Relaxed structures from a DFT study of CHCHCHCHCCH adsorbed on W(110)

They can include metastable forms and reference structures, such as a clean host or a free molecule. Learned potentials proposed many of the starting structures, and made any amorphous part.

A slab (C6H5W64), relaxed in rev-vdW-DF2 with the first 32 atoms held:
75
Lattice="10.9878 0 0 -3.6626 10.3594 0 0 0 22.5" pbc="T T F"
W 0 0 6
W 2.747 0 6
W 5.494 0 6
W 8.241 0 6
W -0.916 2.59 6
W 1.831 2.59 6
W 4.578 2.59 6
W 7.325 2.59 6
W -1.831 5.18 6
W 0.916 5.18 6
W 3.663 5.18 6
W 6.41 5.18 6
W -2.747 7.769 6
W 0 7.769 6
W 2.747 7.769 6
W 5.494 7.769 6
W 0.916 1.295 8.243
W 3.663 1.295 8.243
W 6.41 1.295 8.243
W 9.156 1.295 8.243
W 0 3.885 8.243
W 2.747 3.885 8.243
W 5.494 3.885 8.243
W 8.241 3.885 8.243
W -0.916 6.475 8.243
W 1.831 6.475 8.243
W 4.578 6.475 8.243
W 7.325 6.475 8.243
W -1.831 9.064 8.243
W 0.916 9.064 8.243
W 3.663 9.064 8.243
W 6.41 9.064 8.243
W 2.751 0 10.483
W 8.253 0.02 10.475
W 1.823 2.582 10.478
W 4.576 2.592 10.488
W 7.32 2.595 10.492
W 10.058 2.59 10.486
W 0.913 5.16 10.473
W 3.642 5.191 10.496
W 6.401 5.181 10.492
W 9.153 5.177 10.491
W -2.745 7.77 10.487
W 0.014 7.761 10.511
W 2.759 7.785 10.482
W 5.494 7.785 10.485
W -3.661 10.356 10.495
W 1.84 10.357 10.496
W 0.921 1.286 12.642
W 9.146 1.291 12.643
W 6.405 9.062 12.648
W 3.67 1.288 12.651
W 6.401 1.305 12.657
W 2.787 3.835 12.696
W 0.024 3.917 12.677
W 5.537 3.852 12.662
W 8.254 3.9 12.665
W 4.606 6.448 12.722
W -0.996 6.516 12.662
W 1.751 6.469 12.749
W 7.326 6.482 12.66
W -1.833 9.074 12.663
W 0.894 9.082 12.72
W 3.659 9.058 12.693
C 1.513 4.883 14.205
C 3.264 7.315 14.159
C 2.151 8.209 14.242
H 0.54 4.457 14.648
C 2.658 4.375 14.927
C 4.137 6.486 14.96
C 3.903 5.08 15.073
H 1.779 8.448 15.252
H 2.55 3.474 15.543
H 4.949 6.921 15.547
H 4.694 4.515 15.585

A slab (C6H5W64), relaxed in rev-vdW-DF2 with the first 32 atoms held:
75
Lattice="10.9878 0 0 -3.6626 10.3594 0 0 0 22.5" pbc="T T F"
W 0 0 6
W 2.747 0 6
W 5.494 0 6
W 8.241 0 6
W -0.916 2.59 6
W 1.831 2.59 6
W 4.578 2.59 6
W 7.325 2.59 6
W -1.831 5.18 6
W 0.916 5.18 6
W 3.663 5.18 6
W 6.41 5.18 6
W -2.747 7.769 6
W 0 7.769 6
W 2.747 7.769 6
W 5.494 7.769 6
W 0.916 1.295 8.243
W 3.663 1.295 8.243
W 6.41 1.295 8.243
W 9.156 1.295 8.243
W 0 3.885 8.243
W 2.747 3.885 8.243
W 5.494 3.885 8.243
W 8.241 3.885 8.243
W -0.916 6.475 8.243
W 1.831 6.475 8.243
W 4.578 6.475 8.243
W 7.325 6.475 8.243
W -1.831 9.064 8.243
W 0.916 9.064 8.243
W 3.663 9.064 8.243
W 6.41 9.064 8.243
W 0.005 0.001 10.496
W 8.249 0.01 10.469
W 1.831 2.585 10.495
W 4.571 2.573 10.472
W 7.317 2.594 10.504
W 10.064 2.59 10.498
W 0.907 5.156 10.465
W 3.644 5.161 10.478
W 6.402 5.181 10.5
W 9.15 5.188 10.508
W -2.731 7.783 10.46
W 0.013 7.754 10.502
W 2.748 7.759 10.483
W 5.504 7.792 10.483
W 1.848 10.346 10.505
W -0.911 10.357 10.494
W 9.146 1.293 12.643
W 0 3.9 12.647
W 2.747 3.892 12.64
W -1.839 9.042 12.649
W 6.422 9.067 12.645
W 0.921 1.296 12.658
W 3.679 1.311 12.654
W 6.433 1.282 12.659
W 5.493 3.851 12.706
W 8.245 3.876 12.728
W 4.57 6.448 12.666
W -0.896 6.47 12.659
W 1.841 6.489 12.745
W 7.369 6.487 12.703
W 3.64 9.04 12.748
W 0.859 9.107 12.688
C 5.904 5.744 14.178
C 2.167 8.021 14.237
C 6.946 4.766 14.258
C 4.647 7.836 14.725
H 1.279 8.603 14.678
C 4.808 6.383 14.868
C 3.368 8.513 14.9
H 5.543 8.436 15
H 7.326 4.498 15.258
H 4.121 5.83 15.515
H 3.298 9.345 15.607

A slab (C6H5W64), relaxed in rev-vdW-DF2 with the first 32 atoms held:
75
Lattice="10.9878 0 0 -3.6626 10.3594 0 0 0 22.5" pbc="T T F"
W 0 0 6
W 2.747 0 6
W 5.494 0 6
W 8.241 0 6
W -0.916 2.59 6
W 1.831 2.59 6
W 4.578 2.59 6
W 7.325 2.59 6
W -1.831 5.18 6
W 0.916 5.18 6
W 3.663 5.18 6
W 6.41 5.18 6
W -2.747 7.769 6
W 0 7.769 6
W 2.747 7.769 6
W 5.494 7.769 6
W 0.916 1.295 8.243
W 3.663 1.295 8.243
W 6.41 1.295 8.243
W 9.156 1.295 8.243
W 0 3.885 8.243
W 2.747 3.885 8.243
W 5.494 3.885 8.243
W 8.241 3.885 8.243
W -0.916 6.475 8.243
W 1.831 6.475 8.243
W 4.578 6.475 8.243
W 7.325 6.475 8.243
W -1.831 9.064 8.243
W 0.916 9.064 8.243
W 3.663 9.064 8.243
W 6.41 9.064 8.243
W 2.758 0.016 10.482
W 5.494 0.015 10.484
W 8.242 0 10.487
W -0.911 2.59 10.483
W 1.84 2.588 10.496
W 4.59 2.61 10.474
W 7.326 2.586 10.494
W 0.914 5.182 10.488
W 3.657 5.184 10.492
W 6.395 5.179 10.486
W 9.148 5.172 10.478
W 8.238 7.75 10.474
W -0.021 7.781 10.497
W 2.739 7.771 10.492
W 5.49 7.767 10.491
W -3.648 10.351 10.511
W 6.405 1.293 12.648
W 5.483 3.881 12.643
W 8.245 3.876 12.642
W 0.893 1.313 12.72
W 3.659 1.289 12.692
W 9.155 1.304 12.663
W 0.007 3.878 12.651
W 2.739 3.895 12.656
W -0.876 6.425 12.697
W 1.875 6.442 12.662
W 4.591 6.49 12.665
W 7.348 6.507 12.677
W 0.944 9.038 12.721
W -1.912 9.06 12.75
W 3.663 9.072 12.66
W 6.33 9.106 12.662
C 2.152 0.442 14.241
C -2.151 7.473 14.205
C -0.4 9.906 14.158
H 7.862 7.043 14.644
C -1.007 6.965 14.93
C 0.472 9.078 14.96
C 0.237 7.673 15.08
H 1.781 0.686 15.251
H -1.113 6.062 15.542
H 1.284 9.512 15.547
H 1.027 7.11 15.594

A slab (C6H5W64), relaxed in rev-vdW-DF2 with the first 32 atoms held:
75
Lattice="10.9878 0 0 -3.6626 10.3594 0 0 0 22.5" pbc="T T F"
W 0 0 6
W 2.747 0 6
W 5.494 0 6
W 8.241 0 6
W -0.916 2.59 6
W 1.831 2.59 6
W 4.578 2.59 6
W 7.325 2.59 6
W -1.831 5.18 6
W 0.916 5.18 6
W 3.663 5.18 6
W 6.41 5.18 6
W -2.747 7.769 6
W 0 7.769 6
W 2.747 7.769 6
W 5.494 7.769 6
W 0.916 1.295 8.243
W 3.663 1.295 8.243
W 6.41 1.295 8.243
W 9.156 1.295 8.243
W 0 3.885 8.243
W 2.747 3.885 8.243
W 5.494 3.885 8.243
W 8.241 3.885 8.243
W -0.916 6.475 8.243
W 1.831 6.475 8.243
W 4.578 6.475 8.243
W 7.325 6.475 8.243
W -1.831 9.064 8.243
W 0.916 9.064 8.243
W 3.663 9.064 8.243
W 6.41 9.064 8.243
W 3.679 5.199 10.449
W 2.751 0 10.529
W 5.5 0.014 10.476
W 1.821 2.585 10.501
W 4.571 2.588 10.502
W 7.323 2.588 10.49
W 10.071 2.562 10.48
W 0.916 5.185 10.482
W 6.414 5.179 10.488
W 9.155 5.16 10.46
W -2.731 7.764 10.501
W 0.011 7.777 10.493
W 2.747 7.792 10.488
W 5.504 7.774 10.491
W 4.577 10.358 10.497
W 7.326 10.351 10.492
W 8.228 3.882 12.644
W 1.895 6.419 12.646
W 4.586 6.452 12.638
W 3.655 1.277 12.729
W 6.378 1.264 12.651
W 9.152 1.297 12.65
W -0.061 3.901 12.688
W 2.824 3.883 12.662
W 5.532 3.867 12.659
W -0.94 6.492 12.712
W 7.314 6.466 12.652
W 3.65 9.047 12.657
W -1.874 9.067 12.702
W 6.424 9.085 12.661
W 0.908 1.306 12.752
W 0.891 9.015 12.765
C 1.396 3.374 14.195
C 2.333 2.282 14.268
C -0.384 8.066 14.26
C 0.508 5.702 14.485
H 1.601 6.114 14.592
H -1.159 8.729 14.768
C 0.456 4.257 14.857
C -0.482 6.72 14.854
H 2.779 2.029 15.243
H -1.24 6.502 15.613
H -0.178 3.936 15.69

A slab (C6H5W64), relaxed in rev-vdW-DF2 with the first 32 atoms held:
75
Lattice="10.9878 0 0 -3.6626 10.3594 0 0 0 22.5" pbc="T T F"
W 0 0 6
W 2.747 0 6
W 5.494 0 6
W 8.241 0 6
W -0.916 2.59 6
W 1.831 2.59 6
W 4.578 2.59 6
W 7.325 2.59 6
W -1.831 5.18 6
W 0.916 5.18 6
W 3.663 5.18 6
W 6.41 5.18 6
W -2.747 7.769 6
W 0 7.769 6
W 2.747 7.769 6
W 5.494 7.769 6
W 0.916 1.295 8.243
W 3.663 1.295 8.243
W 6.41 1.295 8.243
W 9.156 1.295 8.243
W 0 3.885 8.243
W 2.747 3.885 8.243
W 5.494 3.885 8.243
W 8.241 3.885 8.243
W -0.916 6.475 8.243
W 1.831 6.475 8.243
W 4.578 6.475 8.243
W 7.325 6.475 8.243
W -1.831 9.064 8.243
W 0.916 9.064 8.243
W 3.663 9.064 8.243
W 6.41 9.064 8.243
W 5.506 0.012 10.469
W 8.242 0 10.485
W -0.903 2.576 10.503
W 1.837 2.588 10.505
W 4.577 2.614 10.475
W 7.333 2.592 10.49
W -1.824 5.168 10.485
W 0.923 5.174 10.509
W 3.667 5.187 10.475
W 6.414 5.178 10.496
W -0.003 7.768 10.5
W 2.736 7.78 10.503
W 5.49 7.766 10.487
W 8.24 7.756 10.484
W 7.319 10.346 10.462
W -0.913 10.352 10.503
W 6.437 1.295 12.627
W 5.509 3.873 12.644
W 1.892 6.443 12.65
W 7.309 6.463 12.637
W 6.4 9.059 12.639
W 3.693 1.249 12.674
W 0.879 1.251 12.716
W 9.154 1.286 12.662
W -0.006 3.922 12.706
W 8.261 3.886 12.657
W -0.864 6.502 12.709
W 4.573 6.453 12.652
W -1.906 9.031 12.671
W 3.667 9.063 12.665
W 2.776 3.844 12.752
W 0.972 9.063 12.775
C 2.394 2.186 14.195
C 1.181 2.97 14.229
C -0.653 8.24 14.221
H -0.677 7.2 14.702
C 3.878 0.18 14.804
C 2.577 0.878 14.761
C 0.277 9.084 14.931
H 1.711 0.374 15.223
H 0.73 3.139 15.222
H 4.687 0.718 15.31
H 0.96 8.661 15.675
